Computed values

formula  symmetry  case  theory  remark  result
CH2OH* → HCHO* + H* on Ru(0001)  -  -  optB88-vdW//rev-vdW-DF2  the same calculation in rev-vdW-DF2 missed its lab check  reaction barrier measured from the adsorbed reactant 0.75 eV
NbF4(ads) → NbF3(ads) + F(ads) on Si-terminated NbSi2(10-12)  -  -  rev-vdW-DF2  this method puts whole depositions too far uphill; the surface itself rearranges  reaction energy E_rxn, non-interacting separate adsorbates -0.24 eV
cadmium telluride  No. 216  slip by 1/2[1-10] on the (111) plane, shuffle plane, n-type with a carrier density of 2×10²⁰ cm⁻³  LDA on r2SCAN geometries  not checked against measurements  unstable stacking energy, atoms relaxed only perpendicular to the fault plane 467 mJ/m²
monoclinic zirconium oxide  No. 14  Zr-site As, ground-state structure at each charge state q  HSE06  not checked against measurements  minimum principal component of the elastic dipole tensor, charge state -1, Fermi level at the valence band maximum (positive for expansion) 3.7 eV; second-largest principal value of the elastic dipole tensor Pij at q = -1 with the Fermi level at the valence band edge (positive sign for expansion) 4.9 eV; highest principal component of the elastic dipole tensor, P_max (charge state -1, Fermi level at the valence band maximum, positive for expansion of the host) 11.0 eV